{"formula": "Ti8Sb", "sg": "I4/mmm", "case": "121Sb Mössbauer spectrum", "xc": "r²SCAN", "isomer shift (IS) at the Sb site relative to InSb [mm/s]": 2.44, "electric quadrupole interaction parameter eQV_zz for antimony [mm/s]": 2.43, "principal EFG component Vzz at the Sb site [×10²¹ V/m²]": -5.54, "Sb quadrupolar asymmetry parameter ηQ": 0.00}
{"formula": "rhombohedral Au2InSb", "sg": "R-3m, #166", "case": "121Sb Mössbauer spectrum", "xc": "r²SCAN", "isomer shift (IS) at the Sb site relative to InSb [mm/s]": -2.15, "electric quadrupole interaction parameter eQV_zz for antimony [mm/s]": -0.23}